DFT results

With DFT-r2SCAN, we obtain for stannite copper cadmium germanium selenide (0 0 1) [I-42m, tetragonal] a surface energy of 0.31 J/m2.
With r2SCAN+rVV10, we obtain for the (100) surface of Sc3AuO [Imma] a surface energy of 1.80 J/m2.
Calculations on Ba3O5Ti (1 0 1) [I4/mcm, tetragonal] with DFT-r2SCAN (remark: may be polar) yield a surface energy of 0.93 J/m2.
With r2SCAN+rVV10, we obtain for AlCdInSe4 (1 0 2) [I-4, tetragonal] a surface energy of 0.66 J/m2.
With DFT-r2SCAN, we obtain for the (1 1 -1) facet of NbO2F (niobium dioxide fluoride) [Cc, monoclinic] (alternative termination) (remark: may be polar) a surface energy of 1.65 J/m2.
With DFT-r2SCAN, we obtain for the (112) surface of Li2TiTeO6 [Pnn2] a surface energy of 1.11 J/m2.
With DFT-r2SCAN, we obtain for the (211) surface of Ni2B [I4/mcm] (no spin) a surface energy of 2.41 J/m2.
With r2SCAN+rVV10, we obtain for the (10-1) surface of AsSe2 [P21] a surface energy of 0.22 J/m2.
With DFT-r2SCAN, we obtain for the (02-21) surface of ferroelectric LiTaO3 [R3c] a surface energy of 1.39 J/m2.
With DFT-r2SCAN, we obtain for Ag2HgSSe3Si (0 1 0) [Pmn2_1, orthorhombic] a surface energy of 0.16 J/m2.
With r2SCAN+rVV10, we obtain for Cs3F5Pd (0 0 1) [P4/mbm, tetragonal] a surface energy of 0.42 J/m2.
With DFT-r2SCAN, we obtain for Ni2Si2U (1 1 2) [I4/mmm, tetragonal] a surface energy of 1.94 J/m2.
With r2SCAN+rVV10, we obtain for the (2-1-13) surface of Ta6C3N [R3] a surface energy of 3.10 J/m2.
With DFT-r2SCAN, we obtain for In5Se8 (3 1 1) [F-43m, cubic] a surface energy of 0.16 J/m2.
With DFT-r2SCAN, we obtain for the (221) surface of A15 V3As [Pm-3n] a surface energy of 2.44 J/m2.
With r2SCAN+rVV10, we obtain for the (1 1 0) facet of NaAuO2 (sodium aurate) [Cmcm, orthorhombic] a surface energy of 0.37 J/m2.